At the DFT-LDA level, TiNb2Ru3 [P4/mmm] shows an electronic DOS in a window of about ±0.2 eV centered on the Fermi energy of 0.992 states/eV per atom.
According to r²SCAN-L, MoSi2-type Ti₂Pd has an electronic DOS in a window of about ±0.2 eV centered on the Fermi energy of 0.652 states/eV per atom and a mean Fermi speed of 4.087 10⁵ m/s.
At the vdW-DF level, LuIr4Au [F-43m] shows an electronic DOS in a window of about ±0.2 eV centered on the Fermi energy of 1.093 states/eV per atom.
According to DFT-LDA, MoCuAl [#69] (in the unit cell of RuCuAl) has an electronic DOS in a window of about ±0.2 eV centered on the Fermi energy of 0.496 states/eV per atom.
According to GGA-PBEsol, HfNbMo [#74] has an electronic DOS in a window of about ±0.2 eV centered on the Fermi energy of 0.976 states/eV per atom, a Hill-averaged shear modulus GH of 60.68 GPa, an E_VRH of 163.8 GPa, a direction-averaged Drude plasma frequency of 4.711 eV, an orientationally averaged ρλ figure of merit of 10.47 10⁻¹⁶ Ω m² and a Poisson's ratio from the Hill-averaged bulk and shear moduli of 0.350.
According to optB88-vdW, HfTaZn₂ [#123] has an electronic DOS in a window of about ±0.2 eV centered on the Fermi energy of 0.641 states/eV per atom and a mean Fermi speed of 4.281 10⁵ m/s.
At the WC level, TaRu₂Sb [#123] shows an electronic DOS in a window of about ±0.2 eV centered on the Fermi energy of 0.867 states/eV per atom and a mean Fermi speed of 3.736 10⁵ m/s.
At the GGA-PBEsol level, RhPt₃ [#47] shows an electronic DOS in a window of about ±0.2 eV centered on the Fermi energy of 1.837 states/eV per atom, a mean Fermi speed of 3.220 10⁵ m/s, a direction-averaged Drude plasma frequency of 7.895 eV and an orientationally averaged ρλ figure of merit of 3.521 10⁻¹⁶ Ω m².
According to GGA-PBEsol, Nb₃Co₂Cu [#164] (uniaxial strain ε = +2% along [11-20]) has an electronic DOS in a window of about ±0.2 eV centered on the Fermi energy of 0.857 states/eV per atom, an energy difference ΔE with respect to the unstrained lattice of 3.544 meV/atom and a tension-positive uniaxial stress of 4.004 GPa.
At the LDA (VWN) level, cubic perovskite BaMoO₃ (+1.2% isotropic strain within the (001) plane) shows an electronic DOS in a window of about ±0.2 eV centered on the Fermi energy of 0.389 states/eV per atom.
At the GGA-PBEsol level, Sc₂RuIr [#225] (in the unit cell of Sc₂RuCo) shows an electronic DOS in a window of about ±0.2 eV centered on the Fermi energy of 0.410 states/eV per atom and a mean Fermi speed of 7.902 10⁵ m/s.
According to r²SCAN, D022 VNi3 [I4/mmm] (+2.25% shear strain between [100] and [001]) has an electronic DOS in a window of about ±0.2 eV centered on the Fermi energy of 0.616 states/eV per atom, a mean Fermi speed of 2.904 10⁵ m/s, an energy difference ΔE with respect to the unstrained lattice of 2.600 meV/atom and a shearing stress (τ) of 3.407 GPa.